pristine (0001) facet of α-phase Al2O3, surface Al atom (bonded to 3 O, and to Cl of the adsorbate; 0.4 Å above the adsorbate-free surface's top heavy atom; Al-O 1.72 to 1.76 Å, Al-adsorbate Cl 2.20 Å) beside intact adsorbed SnCl4, at a coverage of 0.73/nm² / HSE06 ΔSCF on r²SCAN+rVV10 geometries (remark: its lab check passed, but had no case like this; partly dissociated, with a bond stretched by over 18%; its calibration, in a metal, may not carry over; at best metastable, as a reacted form is lower) / core-level Al 2p3/2 binding energy (from the vacuum level of the adsorbate-free surface, calibrated to one measured line): 78.33 eV
bare AlN(10-10), surface Al atom (bonded to H and 3 N; 0.1 Å above the adsorbate-free surface's top heavy atom) beside reacted GeH4 (split into GeH3 (on N) and H (on Al)), coverage 1.08 per nm² / HSE06 ΔSCF on r²SCAN+rVV10 geometries (remark: its lab check passed, but had no case like this; its calibration, in a metal, may not carry over; other products may be lower) / core-level Al 2p3/2 binding energy (from the vacuum level of the adsorbate-free surface, calibrated to one measured line): 77.84 eV
bare Al(111), surface Al atom (bonded to 8 Al, and to F of the adsorbate; level with the adsorbate-free surface's top heavy atom) beside the adsorbed product of the step WF5* → WF4* + F* (earlier: WF6 dissociates at its bond to F), coverage 0.91 per nm² / PBEsol ΔSCF on r²SCAN+rVV10 geometries (remark: its lab check passed, but had no case like this; not fully relaxed in its magnetic state; may be in another magnetic state; the product may have lower forms) / core-level Al 2p3/2 binding energy (from the Fermi level, calibrated to one measured line): 73.31 eV / core-level Al 2p3/2 binding-energy shift (relative to the substrate's own line): 0.66 eV